First-principles data

## InGa3As4 (P3m1), Si substituting for In, 1 in 4
r²SCAN results
a: 4.066 Å
lattice parameter c: 13.33 Å
mean distance between the dopant and its 4 nearest neighbours: 2.400 Å
relative change in mean atomic volume: -1.250 %

## VCr2Mn3 (P4/mmm), neutral Mn-on-V antisite, 24-atom cell
PBEsol results
density of electronic states g(E) within roughly 0.4 eV on either side of the Fermi level: 1.325 states/eV per atom
spin polarization P close to the Fermi level: 7.56 %
total spin magnetic moment of the cell: 3.216 Bohr magnetons
largest local magnetic moment (spin contribution): 2.275 Bohr magnetons

## Y2Ta2C3 (P-1), neutral C vacancy (next to 2 Ta), 35-atom cell
PBEsol results
density of electronic states g(E) within roughly 0.4 eV on either side of the Fermi level: 0.519 states/eV per atom

## K2NiBr5 (I4mm), Te substituting for Br (5-fold site), 1 in 20
r²SCAN results
calculated widest gap in the density of states around EF: 0.385 eV
calculated HOMO-LUMO gap: 0.103 eV